1. Pb4TeSe3, sheet: revPBE (remark: doubtful: it includes the strain energy of another functional's geometry) mixing enthalpy ΔH_mix with respect to PbSe and PbTe in the same 2D structure 15.77 meV per atom
2. Pb2TeSe, sheet: DFT (PBEsol) (remark: doubtful: the cell and its end members may not have kept one structure) mixing enthalpy ΔH_mix with respect to PbSe and PbTe in the same 2D structure 21.45 meV per atom